At the PBEsol level, TaNbInB in #164 shows an electronic DOS in a window of about ±0.2 eV centered on the Fermi energy of 0.253 states/eV per atom, a Voigt–Reuss–Hill shear modulus of 97.36 GPa, a Young's modulus E in the Hill approximation of 243.8 GPa, a stiffness matrix element C11 of 282.6 GPa, a stiffness matrix element C12 of 110.8 GPa and a stiffness matrix element C13 of 103.2 GPa.
According to r2SCAN, D022 vanadium trialuminide (biaxial ε_∥ = +2%, (110) plane) has an electronic DOS in a window of about ±0.2 eV centered on the Fermi energy of 0.220 states/eV per atom, an average v_F of 2.029 10⁵ m/s, a strain energy per atom of 11.74 meV/atom and an avg. in-plane stress (+ = tension) of 6.320 GPa.
At the r2SCAN level, PdNiSn₂ in #99 (biaxial ε_∥ = +4.5%, (001) plane) shows an electronic DOS in a window of about ±0.2 eV centered on the Fermi energy of 0.443 states/eV per atom, an average v_F of 5.333 10⁵ m/s, a strain energy per atom of 39.50 meV/atom and an avg. in-plane stress (+ = tension) of 7.188 GPa.
According to LDA, Cr2Ru in Fd-3m (at 3 GPa) has an electronic DOS in a window of about ±0.2 eV centered on the Fermi energy of 0.762 states/eV per atom.
At the r2SCAN level, YRu2Cu3 in P6/mmm shows an electronic DOS in a window of about ±0.2 eV centered on the Fermi energy of 0.814 states/eV per atom, a Voigt–Reuss–Hill shear modulus of 59.85 GPa, a Young's modulus E in the Hill approximation of 159.5 GPa, a stiffness matrix element C11 of 224.9 GPa, a stiffness matrix element C12 of 136.6 GPa and a stiffness matrix element C13 of 102.1 GPa.
At the r2SCAN-L level, Hf₃Pd₂Al₃ in #189 (-3% strain applied along the [11̄00] axis) shows an electronic DOS in a window of about ±0.2 eV centered on the Fermi energy of 0.548 states/eV per atom, a strain energy per atom of 4.633 meV/atom and a tension-positive uniaxial stress of -2.794 GPa.
At the LDA level, ZrNiAgSi₂ in #119 shows an electronic DOS in a window of about ±0.2 eV centered on the Fermi energy of 0.321 states/eV per atom.
According to optPBE-vdW, TaRu₂P₂ in #164 (using the TaNi₂P₂ cell parameters) has an electronic DOS in a window of about ±0.2 eV centered on the Fermi energy of 0.653 states/eV per atom.
At the SCAN level, Hf₃Cu₄SiGe in #174 shows an electronic DOS in a window of about ±0.2 eV centered on the Fermi energy of 0.304 states/eV per atom.
At the SCAN+rVV10 level, Ag₂Cd₂InGa in #6 shows an electronic DOS in a window of about ±0.2 eV centered on the Fermi energy of 0.291 states/eV per atom.
According to HSE06, PbNiBiF in #129 (-0.75% strain applied along the [001] axis) (remark: doubtful: the k-mesh, or the interpolation on it, may be too coarse) has an electronic DOS in a window of about ±0.2 eV centered on the Fermi energy of 0.390 states/eV per atom.
At the r2SCAN level, Zr₂Mo₂CN₃ in #44 (+1% strain applied along the [010] axis) shows an electronic DOS in a window of about ±0.2 eV centered on the Fermi energy of 0.428 states/eV per atom, a strain energy per atom of 1.857 meV/atom and a tension-positive uniaxial stress of 5.418 GPa.